r²SCAN run on NbC in Fm-3m, no. 225, Ni interstitial finished: q_Bader(Ni) = 0.10 e, local magnetic moment on Ni = 0 Bohr magnetons, defect relaxation volume = 14.2 Å³, minimum Ni-C distance = 1.95 Å, minimum Ni-Nb distance = 2.27 Å
r2SCAN on r2SCAN+rVV10 geometries run on bare (0001)-oriented ruthenium surface, Ni atom (bonded to 4 C, and to 3 Ru of the surface) of intact adsorbed NiCp2, coverage = 0.99/nm2 (remark: partly dissociated, with a bond stretched by over 18%) finished: Bader effective charge of nickel in the ground state = 0.30 e, final-state partial charge on Ni from Bader analysis, including the charge of the core hole = 0.39 e, increase in the adsorbate's Bader electron population with the core hole (an overestimate of the charge transfer) = 0.89
r2SCAN on r2SCAN+rVV10 geometries run on bare NiSi(010), in the setting Pnma, whose b is the shortest axis, surface Ni atom (bonded to 4 Si, and to C of the adsorbate; 0.2 Å above the adsorbate-free surface's top heavy atom) beside intact adsorbed Cr(CO)6, coverage 0.89 per nm² (remark: the thin slab distorts; the surface is metastable, as it has a lower form; at best metastable, as a reacted form is lower) finished: Bader effective charge of nickel in the ground state = -0.24 e, final-state partial charge on Ni from Bader analysis, including the charge of the core hole = 0.07 e
r²SCAN run on RuSi in Pm-3m, no. 221, Ni-on-Si substitution finished: q_Bader(Ni) = 0.20 e, local magnetic moment on Ni = 0.88 Bohr magnetons, defect relaxation volume = -1.6 Å³, minimum Ni-Ru distance = 2.57 Å, minimum Ni-Si distance = 2.86 Å